Within DD-RSH-CAM, Na2BeGeSe3S (P1) (+1.5% biaxial strain in the (001) plane, other dimensions held) is found to have a computed lowest direct band-gap energy E$_{dir}$ of 3.749 eV. orthorhombic MoW$_{2}$N$_{6}$ (C222) (at 0.5 GPa) was studied in DFT (PBEsol), where its computed lowest direct band-gap energy E$_{dir}$ equals 0.860 eV. Sr3ZnCuO5 (Imm2) was studied in DFT (r2SCAN), where its formation energy equals -2.3 eV per atom. orthorhombic MgGaPO (Pca2$_{1}$) was studied in DFT (PBEsol), where its aggregate shear-wave velocity V$_{S}$ equals 3.237 km s⁻¹ and its θ$_{D}$ from the mean sound velocity equals 428.9 K.